| compound | symmetry | case | method | remark | result |
|---|---|---|---|---|---|
| LiCuGa2Se3S | Cm | - | PBEsol | doubtful | one-third of the trace of the high-frequency dielectric tensor 8.159; directionally averaged long-wavelength refractive index 2.857 |
| NaLiH4O2BrI | Pm | at 8 GPa | r²SCAN+D3(BJ) | - | theoretical Eg^dir 4.966 eV |
| Cu2InGaO4 | Pnnm | - | PBEsol | doubtful | total (electronic + ionic) dielectric constant 10 |
| ClHOTh | R-3m | - | vdW-DF2 | - | lowest zone-centre optic mode frequency (negative when imaginary) 62.17 cm⁻¹ |